| formula | space group | functional | remark | energy of formation [eV per atom] |
|---|---|---|---|---|
| AgAlTiSe4 | I-4 | r²SCAN | - | -0.87 |
| Hf3Ge4 | Cmcm, #63 | r²SCAN | - | -0.52 |
| La2MnAlSe6 | Fm-3m, #225 | AM05 | doubtful: it includes the strain energy of another functional's geometry | -1.02 |
| Na2InH5 | P4/mmm, #123 | AM05 | - | 0.13 |
| Sr2CoVO6 | Fm-3m | GGA-PBEsol | - | -2.44 |
| SnReF6 | R-3, #148 | GGA-PBEsol | - | -2.08 |
| IrCuO4 | Cmmm, #65 | SevenNet-l3i5 (machine-learned potential) | - | -0.59 |
| NaBa2Fe2N3 | C2/c, #15 | GGA-PBEsol | - | -0.52 |
| SrEuAg4Sn4 | P4mm, #99 | r²SCAN | - | -0.37 |
| hafnium tin carbide MAX phase | P63/mmc, #194 | PET-OMat-S (machine-learned potential) | - | -0.81 |
| copper thiophosphate (Cu3PS4) | I-42m, #121 | GGA-PBEsol | - | -0.32 |
| TaW3Se8 | Imm2, #44 | WC | doubtful: it includes the strain energy of another functional's geometry | -0.59 |